Formula & Symmetry & Case & Method & Remark & Result \\
\hline
amorphous In-Ga-Zn-O (In:Ga:Zn = 3:1:1) & - & Zn atom (neighbours O at 1.97, 2.00 and 2.01 Å; H at 1.67 Å; nearest metal Zn at 3.29 Å; 1.67 Å from the defect) at an O vacancy holding two H (charge 0; as two H on metals; the missing O was bonded to 3 In and 1 Zn; nearest metals In at 2.1 Å, In at 2.1 Å, Zn at 2.3 Å, In at 2.5 Å and Zn at 2.9 Å) & LAK on r²SCAN geometries & such values missed their lab check; a learned potential made the glass & ⁶⁷Zn quadrupolar coupling constant C_Q -9.7 MHz; EFG asymmetry parameter η 0.84 \\
lanthanum-doped HfO$_{2}$ in the polar Pca2_1 phase, La on 12.5% of cation sites with compensating V_O on 3.12% of O sites & - & (001) film, ε$_{xx}$ = ε$_{yy}$ = +2%, single SQS cell (Hf$_{28}$La$_{4}$O$_{62}$) & r²SCAN+rVV10 & not checked against measurements; the polar phase is strongly distorted & unit-cell edge length a 5.374 Å; lattice constant b 5.196 Å; unit-cell parameter c 5.081 Å \\
polar orthorhombic (Pca21) Hf0.5Zr0.5O2 with Ba on 3.12% of the cation sites and compensating vacancies on 1.56% of the O sites & - & (001) film at +3% biaxial strain, one quasi-random Zr16Hf15BaO63 cell, uniform polarization reversal with oxygen crossing the cation planes, through Pbcm & HSE06 on r²SCAN+rVV10 geometries & - & calculated band-gap energy (at the transition state) 4.47 eV \\
polar orthorhombic (Pca21) ZrO$_{2}$ with Ge on 3.12% of the cation sites and Ti on 3.12% of the cation sites & - & no applied stress, Zr$_{30}$GeTiO$_{64}$ quasirandom supercell (one configuration), homogeneous reversal via polar-spacer layer interchange & r²SCAN+rVV10 & not checked against measurements & transition-state energy for polarization switching, relative to the initial polar state 24.3 meV per formula unit; total energy change on polarization reversal with the dopant configuration frozen -0.3 meV per formula unit; spontaneous polarisation along c, taken as half the switched charge 47.6 μC cm⁻² \\
reaction Ir(EtCp)* → Ir(cyclo[C(CH2CH2)CHCHCHCH])* + H* on Ir(100) & - & - & optB88-vdW//rev-vdW-DF2 & this method puts whole depositions too far uphill; an adsorbate's ring lies on the surface, and has nearly left its metal & energy of reaction with all species adsorbed separately -0.36 eV \\
gaseous GeF2Br & - & name: bromodifluorogermyl radical & binary-encounter-Bethe (BEB) theory on G0W0 levels//ωB97X-D3(BJ) & not checked against measurements & total ionization cross section at an incident electron energy of 12 eV 0.111 Å²; total ionization cross section at an incident electron energy of 15 eV 0.977 Å²; total ionization cross section at an incident electron energy of 20 eV 2.89 Å²; total ionization cross section at an incident electron energy of 30 eV 5.77 Å²; total ionization cross section at an incident electron energy of 50 eV 8.26 Å²; total ionization cross section at an incident electron energy of 70 eV 8.92 Å² \\
an extra Co atom in amorphous Zr2Al2O7 & - & mean over cells' lowest sites & HSE06 on r²SCAN geometries & not checked against measurements; a learned potential made the glass & trap level E$_{t}$ − E$_{v}$ (3+/2+) 1.12 eV; trap level E$_{t}$ − E$_{v}$ (2+/1+) 3.46 eV \\
H transfer to the surface (Si$_{2}$H$_{6}$* → SiH$_{3}$SiH$_{2}$* + H*) on the Si-terminated Mo$_{3}$Si(110) slab with a preadsorbed F layer of 17.7 atoms nm⁻² & - & 1.35 nm² surface supercell & harmonic transition-state theory on RPBE//rev-vdW-DF2 & the surface itself rearranges; the layer rearranges into a higher form than its reference, and a lower one may exist; an adsorbed state may be short-lived & log10(k$_{rev}$/s⁻¹) at 300 °C, per site at unit coverages -1.3 \\
HfZrO$_{4}$ & Pc, monoclinic & vacancy–Si complex (Vac$_{O}$–Si$_{Hf}$), polar orthorhombic phase, Hf and Zr in alternate (001) planes, charge -2, at a 3-fold site of O, C1 symmetry, atom: the defect's Si, with 2 O, 1 Zr and 1 Hf as neighbours & r2SCAN & - & highest local vibrational mode (LVM) frequency with only this atom allowed to move 466 cm⁻¹; single-atom vibrational frequency along the axis of intermediate stiffness with all other atoms frozen 437 cm⁻¹; ν̃_E (softest axis, all other atoms fixed) 224 cm⁻¹ \\
reaction Ru(CH2CHCHCH2)(PhEt)* → Ru(cyclo[C(CHCH3)CHCHCHCHCH])(CH2CHCHCH2)* + H* on Ru(0001) precovered with 1.3 PhEt per nm² & - & 1.59 nm² cell, PhEt: ethylbenzene & harmonic transition-state theory on RPBE//rev-vdW-DF2 & an adsorbate's ring lies on the surface, and has nearly left its metal; may be too fast, as any rise to the separated fragments isn't counted; the reactant is unbound in this method, so this means little & log10 k$_{fwd}$ (s⁻¹) at 200 °C 6.1 \\
amorphous In-Ga-Zn oxide (In:Ga:Zn = 2:1:3) & - & O atom (bonded to 2 In and 2 Zn at 1.98 to 2.23 Å), defect-free, quenched sample 3 & LAK on r²SCAN geometries & such values missed their lab check; a learned potential made the glass & C_Q (e²qQ/h) of ¹⁷O -2.33 MHz \\
hydroxylated monoclinic ZrO$_{2}$(001) surface (7.5 bridging OH/nm²) & - & surface O atom (bonded to 2 Zr, and to Hf of the adsorbate; 0.2 Å below the adsorbate-free surface's top heavy atom; O-Zr 2.05 to 2.13 Å, O-adsorbate Hf 2.04 Å; one of 2 alike) beside the adsorbed product of the step O-H* + O-Hf(C5H5)(NMe2)2* → (O)2Hf(C5H5)(NMe2)* + HNMe2 (earlier: HfCp(NMe2)3 binds at O-H and loses NMe2 as HNMe2), surface coverage 0.93 nm⁻² & HSE06 ΔSCF on r²SCAN+rVV10 geometries & its lab check passed, but had no case like this; the product may have lower forms & E$_{B}$(O 1s) (adsorbate-free surface E$_{vac}$ = 0, calibrated to one experimental line) 534.83 eV; O 1s binding energy shift relative to the substrate peak -0.21 eV \\
planar-constrained hexagonal h-Zn$_{0.67}$Mg$_{0.33}$O doped with Zr on 2.08% of cation sites and charge-balanced by 2.08% cation vacancies & - & relaxed lattice parameters and positions (zero stress), one Zn$_{30}$Mg$_{16}$ZrO$_{48}$ SQS, no configurational averaging & HSE06 on r²SCAN+rVV10 geometries & not checked against measurements & ΔE$_{v}$ relative to wurtzite (anion alignment) -0.05 eV; ΔE$_{c}$ relative to wurtzite (anion-aligned) 0.09 eV \\
amorphous In-Ga-Zn oxide (In:Ga:Zn = 1:1:2) & - & 18 In atoms, defect-free, quenched sample 8 & LAK on r²SCAN geometries & such values missed their lab check, which had only other elements; a learned potential made the glass & average magnitude of the ¹¹⁵In quadrupole coupling constant C_Q over all In atoms 204 MHz; mean absolute ¹¹⁵In C_Q of the 8 InO5 sites 211 MHz; mean absolute ¹¹⁵In C_Q of the 8 InO6 sites 170 MHz \\
fluorinated m-HfO$_{2}$(001) (7.6 bridging F nm⁻²) & - & recoil ejection of Hf from the surface, kick along the outward normal to the Hf atom, which has 4 Hf-O and 2 Hf-F bonds to the surface and lies 1.13 Å below the highest atom, 1.06 nm² cell at 0 K, one trajectory after a recoil of 17.35 eV, the departing fragment being the kicked atoms with any ligands that hung on them, less any that have broken away & r²SCAN molecular dynamics & may be off, as the trajectory didn't conserve energy well & greatest force pulling the departing fragment back 6.60 eV/Å; rise of the departing fragment at the greatest force 2.46 Å \\
Si(111), with one CH3 on each top Si atom & - & band of the Si-C stretch of CH3 bonded to Si (9 modes per cell), 1.2 nm² cell & PBEsol & not checked against measurements & infrared intensity I$_{⊥}$ (per cell, field perpendicular to the surface plane) 23 km/mol \\
anatase TiO$_{2}$ & - & Y replacing Ti, charge 0, spin 1/2, about C2v symmetry, nucleus: O with 3 Ti at 1.91 to 2.00 Å, 2.67 Å from the atom with the most spin, mean of 4 alike & HSE06 & a lower, rearranged state exists & smallest-magnitude principal value of the ¹⁷O hyperfine tensor -3.19 MHz; intermediate-magnitude principal value of the ¹⁷O hyperfine tensor -3.29 MHz; ¹⁷O HFC principal value A$_{ii}$ (greatest in magnitude) -22.3 MHz; core-polarization contribution to the ¹⁷O isotropic hyperfine coupling constant 5.20 MHz \\
zinc-blende GaAs & F-43m & N on As's site next to Sn on Ga's site, charge 0, spin 1/2, about C3v symmetry, nucleus: Ga with 4 As at 2.45 to 2.46 Å, 6.47 Å from the atom with the most spin, mean of 3 alike & DD-PBE0 on HSE06 geometries & a mean over unlike nuclei or directions & Voronoi spin population of the atom 0.020 electrons \\
interstitial H near the interface of SiO2 on Ge(001) & - & 5.6 Å into the amorphous SiO2 from interface 2, bonded to 1 O at charge +1, bonded to 1 Si at charge -1, Fermi level at the VBM of Ge, against H2 molecules & HISS & one site in one model; not checked against measurements & formation energy of the defect with charge q = 0 2.49 eV; formation energy of the defect with charge q = -1 2.78 eV \\
protolysis of Ta(N(CH$_{3}$)$_{2}$)5 by HI in the gas phase, giving Ta(N(CH$_{3}$)$_{2}$)4I and HN(CH$_{3}$)$_{2}$ & - & - & r²SCAN-D4//ωB97X-D3(BJ) & the same calculation in ωB97M-V missed its lab check on transition metals' reaction enthalpies & 298 K reaction enthalpy -91.2 kJ mol⁻¹ \\
an As dangling bond (backed by one As, one Ga and one In) with added SH near the interface of Al2O3 on As-terminated In0.5Ga0.5As(001) & - & 1.3 Å into the In0.5Ga0.5As from interface 2, the lower As-terminated (001) face of In0.5Ga0.5As against Al2O3 & r2SCAN & one site in one model; the passivant also bonds to other atoms; this method missed its lab check & S–H separation at charge state 0 1.351 Å; ω$_{e}$ of the S-H stretch, charge state 0 2571 cm⁻¹; anharmonic S-H stretch LVM frequency, charge state 0 2449 cm⁻¹; harmonic ν(S-D) at q = 0 1846 cm⁻¹; anharmonically corrected S-D stretch wavenumber for charge state 0 1783 cm⁻¹ \\
atomic H adsorbed on Al-terminated θ-CuAl2(001) precovered with 16.4 H per nm² & - & 1.46 nm² cell & rev-vdW-DF2 & the surface itself rearranges; the search may have missed a lower arrangement of the layer; may include a further rebuilding of the surface & Bader net charge Q$_{ads}$ -0.67 e; Δφ on adsorption 0.12 eV; highest harmonic vibrational frequency of the adsorbate 1777 cm⁻¹ \\
the gas-phase ligand exchange Mo((CH3)3CN)2Cl2 + Si2H6 → MoH((CH3)3CN)2Cl + SiH3SiH2Cl & - & - & transition-state theory with Eckart tunneling on r²SCAN-D4//ωB97X-D3(BJ) & not checked against measurements & log10 k at 100 °C (high-pressure limit, k in cm³ molecule⁻¹ s⁻¹) -27.2; log10 k at 200 °C (high-pressure limit, k in cm³ molecule⁻¹ s⁻¹) -24.7; log10 k at 300 °C (high-pressure limit, k in cm³ molecule⁻¹ s⁻¹) -23.0; log10 k at 400 °C (high-pressure limit, k in cm³ molecule⁻¹ s⁻¹) -21.8 \\
reaction CH$_{2}$NH* → CH$_{2}$* + NH* on Al/Cu-terminated η2-CuAl(001) (axes b < c < a) & - & - & rev-vdW-DF2 & not checked against measurements & energy of reaction with all species adsorbed separately 0.12 eV \\